Simulation summary

formula & case & method & remark & result \\
\hline
H2 on PF3-precovered Ru(0001) (2.9 PF3/nm²) & 1.02 nm² of surface per periodic cell & optB88-vdW//rev-vdW-DF2 & the same calculation in rev-vdW-DF2 missed its lab check on clean surfaces & ΔE_ads (negative for stable adsorption) -0.46 eV \\
short-circuited Mo(110)/wurtzite Al0.67Sc0.33N(0001)/Mo(110) capacitor & 8 cation planes thick, ordered alloy with zigzag chains of the rarer cation, bcc Mo strained to fit the film, abrupt single-domain model, with 1 N removed and 1 O added for each outermost cation at its top interface, polarized toward the top interface & r²SCAN+rVV10 & the same calculation in HSE06 missed its lab check & n-type Schottky barrier with polarisation pointing away from the interface 0.87 eV; EC − EF at the interface that the polarisation points towards 0.89 eV; hole Schottky barrier height with polarization pointing away from the interface 2.33 eV; EF − EV at the interface that the polarisation points towards 2.31 eV \\
B on Si's site with added H near the interface of nitrided SiO2 on 4H-SiC(11-20) & 1.9 Å on the 4H-SiC side of interface 1 & DFT-HSE06 & one site in one model & total spin magnetization in charge state 0 0.00 Bohr magnetons \\
Pb-doped Si3Ge (P-4m2, 3.12% of Ge sites substituted, 3.8×10²⁰ cm⁻³) & non-SOC calculation, ordered alloy host at its undoped r2SCAN lattice constants, periodic neutral impurity array & LAK on r²SCAN geometries & not checked against measurements & number of delocalized host-band carriers per dopant atom 0.00 \\
α-cristobalite SiO2(101) slab with 4.9 single Si–OH groups per square nanometer of surface & reaction O-WF5* + HCOOH → O-WF4(O2CH)* + HF (co-reactant's ligand exchange; following O-H* + WF6 → O-WF5* + HF; the grafted W is bonded to one O of the surface), calculated in a cell of 1.63 square nanometers & transition-state theory on HSE06-D3(BJ)//r²SCAN+rVV10 with a ωB97M-V cluster correction & r2SCAN+rVV10 missed its lab check on barriers; a higher saddle may lie on the way; the products lie above the transition state & log10 reaction rate (s⁻¹ per free site, from the gas, 1 Torr, 100 °C) -4.2; log10 reaction rate (s⁻¹ per free site, from the gas, 1 Torr, 200 °C) -3.2; log10 reaction rate (s⁻¹ per free site, from the gas, 1 Torr, 300 °C) -2.5; log10 reaction rate (s⁻¹ per free site, from the gas, 1 Torr, 400 °C) -2.0; common logarithm of the rate coefficient in s⁻¹ for reaction from the adsorbed state at T = 100 °C -3.0; common logarithm of the rate coefficient in s⁻¹ for reaction from the adsorbed state at T = 200 °C 0.1 \\
pristine (101) facet of anatase TiO2 & C atom (bonded to 3 H and C) of intact adsorbed EtOH, adsorbed at an areal density of 0.86/nm² & PBEsol ΔSCF on r²SCAN+rVV10 geometries & - & C 1s BE (vs. E_vac of the adsorbate-free surface, one-point calibration to experiment) 290.37 eV \\
interstitially incorporated Ni in amorphous La2Hf2O7 & in the +1 charge state, mean over the most stable site of each cell & DFT-r2SCAN & a learned potential made the glass & Bader charge on the Ni atom 0.68 e; total spin moment of the cell 1 Bohr magnetons \\
the gas-phase insertion RuCl2(CO)3 + SiF2 → Ru(SiClF2)Cl(CO)3 & - & ωB97M-V//ωB97X-D3(BJ) (ωB97X-V for some structures) & - & transmission coefficient κ (Eckart tunneling, highest TS, 100 °C) 1; transmission coefficient κ (Eckart tunneling, highest TS, 200 °C) 1; transmission coefficient κ (Eckart tunneling, highest TS, 300 °C) 1; transmission coefficient κ (Eckart tunneling, highest TS, 400 °C) 1 \\
a-In–Ga–Zn–O with cation ratio In:Ga:Zn = 1:3:6 & O atom (bonded to 2 Ga and 2 Zn; to 1 Ga and 2 Zn without the defect; 3.23 Å from the defect) at an O vacancy (charge 0; the missing O was bonded to 1 Ga and 2 Zn; nearest metals Zn at 1.3 Å, Ga at 1.6 Å, Ga at 2.8 Å, Zn at 2.9 Å and Zn at 3.4 Å) & DFT-r2SCAN & not checked against measurements; a learned potential made the glass; with the core hole its sign may differ & O 1s binding energy shift without final-state effects, relative to the O average in the defect-free film -0.15 eV; ΔEB(O 1s, initial state) with respect to the same site in the defect-free cell 0.28 eV \\
germanium (100)-(2×1) surface whose dimers each carry one OH and one H, with OH always on the same side of the row & etch step (*Ge)2(*GeH)Ge(OH) + HCl(g) → (*Ge)2GeCl(OH) + *GeH2 (HCl breaking the Ge-Ge dimer bond), at the Ge initially bonded to O at 1.80 Å and to Ge at 2.44, 2.45 and 2.51 Å, breaking its 2.51 Å bond, 1.28 nm² cell & rev-vdW-DF2//r²SCAN+rVV10 & not checked against measurements & product energy minus the sum of the isolated reactant energies -0.66 eV \\
amorphous InGaZnO4 surface with 6.9 OH groups per nm² & band of the O-H stretch of weakly hydrogen-bonded OH bonded to Ga (one mode per cell) at the reacting site before the step O-H* + O-AlMe2* → (O)2AlMe* + CH4 (earlier: AlMe3 monomer binds at O-H and loses Me as CH4), cell covering 1.2 square nanometres & DFT-PBEsol & not checked against measurements; one small patch, and a learned potential made the glass & infrared intensity I⊥ (per cell, field perpendicular to the surface plane) 27 km/mol \\
amorphous In-Ga-O with In:Ga = 2:1 & In atom (with a share of the trapped electrons; neighbours O at 2.11, 2.12, 2.24 and 2.39 Å; nearest metal Ga at 2.65 Å; 3.33 Å from the defect) at interstitial H (charge -1; as a hydroxyl; nearest metals In at 2.4 Å, Ga at 2.4 Å, In at 2.6 Å, In at 2.6 Å and In at 3.1 Å) & HSE06 on r²SCAN geometries & such values missed their lab check, which had only other elements; a learned potential made the glass; metals trap two of the electrons, and in HSE06 such forms are almost never as stable as charge +1; includes a lasting rearrangement of the glass; the sign means little, as η is near 1 & C_Q(¹¹⁵In) -350 MHz; EFG tensor asymmetry 1 \\
amorphous In-Zn oxide (In:Zn = 1:3) & O atom (of a hydroxyl; neighbours Zn at 2.09 Å (which has 4 O), In at 2.19 Å (6 O), In at 2.34 Å (6 O); H at 0.986 Å; 0.99 Å from the defect) at interstitial H (charge +1; as a hydroxyl; nearest metals Zn at 2.4 Å, Zn at 2.4 Å, Zn at 2.6 Å, In at 2.6 Å and In at 2.9 Å) & LAK on r²SCAN geometries & such values missed their lab check; a learned potential made the glass & C_Q (e²qQ/h) of ¹⁷O -5.54 MHz; EFG tensor asymmetry 0.40 \\
beta-silicon nitride & substitutional Rh on the Si site (RhSi), charge -2, spin 3/2, about Cs symmetry, nucleus: N with 3 Si at 1.70 to 1.75 Å, 4.53 Å from the atom with the most spin, mean of 2 alike & r²SCAN on HSE06 geometries & - & CQ(¹⁴N) -1.98 MHz; spin-up minus spin-down electron count in the atom's Voronoi cell 0.008 electrons \\
amorphous phase of Si4O5N2 & reaction Si-N + HCl → Si-Cl + H-N of one molecule with one Si-N bond, single representative site, d(Si–N) = 1.73 Å, attacked Si coordination: 2 O + 2 N, leaving N coordination: 3 Si, ∠Si–N–Si = 123° and 125° to the breaking bond & r²SCAN+rVV10 & not checked against measurements; a learned potential made the glass & pre-reactive complex energy relative to the separated reactants (free molecule and empty glass) 0.39 eV \\
a-In–Ga–Zn–O with cation ratio In:Ga:Zn = 1:4:1 & H atom (neighbours Ga at 1.62 Å (which has 3 O), Ga at 1.88 Å (4 O); nearest O at 2.54 and 2.65 Å) at an O vacancy holding one H (charge 0; as H on metal; the missing O was bonded to 3 Ga and 1 Zn; nearest metals Ga at 1.7 Å, Ga at 1.9 Å, Ga at 2.5 Å, Zn at 2.7 Å and Ga at 3.6 Å) & DFT-r2SCAN & not checked against measurements; a learned potential made the glass; it may ionize in a larger cell; this form is never the stable one in HSE06 & ¹H a_iso 10.3 MHz; principal value of A(¹H) with the smallest magnitude 9.3 MHz; principal ¹H hyperfine coupling constant of intermediate magnitude 9.4 MHz; A_max(¹H) (hyperfine principal value of largest magnitude) 12.2 MHz \\
an O dangling bond (backed by one Si) with added H near the interface of amorphous SiO2 on monolayer MoS2 & 0.5 Å into the amorphous SiO2 from interface 1 & HISS & one site in one model; shallow levels aren't counted; a lower structure may be missing & equilibrium defect charge for any Fermi-level position within the band gap of monolayer MoS2 0.00 e \\
gas-phase abstraction pathway from Al(CH3)2Cl + NH2 to Al(CH2)(CH3)Cl + NH3 & - & PBE0-D3(BJ)//ωB97X-D3(BJ) & - & enthalpy change of the reaction at 298 K -32.5 kJ mol⁻¹ \\
transition state of the gas-phase abstraction Ir(EtCp)(CO)2 + H → Ir(cyclo[C(CHCH3)CHCHCHCH])(CO)2 + H2 & on the doublet surface & ωB97X-D3(BJ) & - & bond-breaking C···H distance 1.29 Å; Mayer bond order (MBO) of the C–H bond being broken 0.54; forming H–H bond length 0.99 Å; Mayer bond order (MBO) of the H–H bond being formed 0.45 \\
amorphous Ga-Zn-O with Ga:Zn = 2:1 & O atom (bonded to 2 Ga and 1 Zn; 2.86 Å from the defect) at an O vacancy (charge +2; the missing O was bonded to 2 Ga and 1 Zn; nearest metals Zn at 2.2 Å, Ga at 2.9 Å, Ga at 3.4 Å, Ga at 3.4 Å and Zn at 3.4 Å) & LAK on r²SCAN geometries & such values missed their lab check; a learned potential made the glass; includes a lasting rearrangement of the glass; the sign means little, as η is near 1 & C_Q (e²qQ/h) of ¹⁷O 3.43 MHz \\
the gas-phase protolysis Rh(C2H4)2Cp + CH3CH2OH → Rh(CH3CH2O)(C2H4)2 + CpH & - & PW6B95-D3(BJ)//ωB97X-D3(BJ) & the same calculation in ωB97M-V missed its lab check on activation energies; the saddle lies below the separated products & ΔH‡ (298 K, singlet path, vs. separated reactants) 129.8 kJ mol⁻¹ \\
amorphous In-Ga-O with In:Ga = 1:2 & In atom (bonded to 6 O at 2.10 to 2.50 Å), melt-quench model no. 6, without defects & r²SCAN with semicore states & such values missed their lab check, which had only other elements; a learned potential made the glass & C_Q(¹¹⁵In) 197 MHz \\
La-Ta co-doped m-Hf0.5Zr0.5O2 (P21/c), 6.25 cat% La and 6.25 cat% Ta & film constrained in plane to the (001) net of the polar phase, biaxially strained by +2%, own lowest-energy orientation, alloy modeled by one Hf14Zr14La2Ta2O64 SQS & r²SCAN+rVV10 & - & cell volume per cation 35.52 Å³; half the trace of the in-plane stress tensor (tensile positive) 0.1 GPa \\
oxygen-vacancy–fluorine complex near the interface of Al2O3-capped In0.5Ga0.5As(110) & 0.3 Å deep in amorphous Al2O3, taking interface 1, its contact with the top (110) face of In0.5Ga0.5As, as the origin & DFT-HSE06 & one site in one model & total spin magnetization in charge state -1 0.00 Bohr magnetons; shortest bond length of the F atom, to Al, charge state -1 1.781 Å; IAO atomic charge of F for the defect in charge state -1 -0.50 e \\